PBEsol predicts that Zr2CAl MAX phase (space group P63/mmc) has a DOS near E_F (about ±0.2 eV) of 0.330 states/eV per atom.

WC gives the (001) facet of BiPb (space group Fm-3m) (16.0 Å slab) a DOS near E_F (about ±0.2 eV) of 0.737 states/eV per atom.

LDA predicts that a thin film exposing the (0001) face of vanadium disilicide (thickness ≈ 8 Å, Ta substituted for the outermost V) has a DOS near E_F (about ±0.2 eV) of 0.731 states/eV per atom.

RPBE predicts that the (010) facet of WNbTaC3 (space group Imm2) (6.7 Å slab) has a DOS near E_F (about ±0.2 eV) of 0.496 states/eV per atom.

PBEsol gives the (100) facet of α-zirconium monosilicide (space group Pnma) (13.9 Å slab) a DOS near E_F (about ±0.2 eV) of 0.530 states/eV per atom.

r2SCAN predicts that the (11-20) facet of WSiC2 (space group R3m) (7.8 Å slab) has a DOS near E_F (about ±0.2 eV) of 0.392 states/eV per atom.

r2SCAN gives the (001) facet of zirconium dodecaboride (space group Fm-3m) (11.1 Å slab) a DOS near E_F (about ±0.2 eV) of 0.152 states/eV per atom.

r2SCAN predicts that the (110) facet of ZrTi3CrN5 (space group I4mm) (6.4 Å slab) has a DOS near E_F (about ±0.2 eV) of 0.327 states/eV per atom, a spin polarization ratio near the Fermi energy of -8.44 % and a largest single-site spin moment (m_max) of 2.551 Bohr magnetons.

PBE predicts that the (10-10) facet of alpha-manganese monotelluride (space group P63/mmc) (3.7 Å slab) (remark: not the ground state) has a DOS near E_F (about ±0.2 eV) of 0.719 states/eV per atom, a spin polarization ratio near the Fermi energy of 23.40 % and a largest single-site spin moment (m_max) of 3.880 Bohr magnetons.

r2SCAN+rVV10 predicts that SnCuNi2 (space group Ama2) has a DOS near E_F (about ±0.2 eV) of 0.554 states/eV per atom.

PW91 gives a thin film exposing the (111) face of platinum (thickness ≈ 14 Å, Ru substituted for the outermost Pt) a DOS near E_F (about ±0.2 eV) of 1.494 states/eV per atom.

optB86b-vdW gives the (111) facet of Sn2Ag (space group Fm-3m) (7.9 Å slab) (remark: doubtful) a DOS near E_F (about ±0.2 eV) of 0.524 states/eV per atom.

PBEsol gives the (11-20) facet of NbZr2HfN4 (space group P-6m2) (4.6 Å slab) a DOS near E_F (about ±0.2 eV) of 0.752 states/eV per atom.

PBEsol gives the (111) facet of fcc copper (10.3 Å slab) a DOS near E_F (about ±0.2 eV) of 0.319 states/eV per atom.

r2SCAN predicts that the (11-20) facet of AuScSi (space group P-6m2) (6.3 Å slab) has a DOS near E_F (about ±0.2 eV) of 0.459 states/eV per atom.

PBE+D3(BJ) gives MoNbS3Se (space group Cm) a DOS near E_F (about ±0.2 eV) of 0.470 states/eV per atom.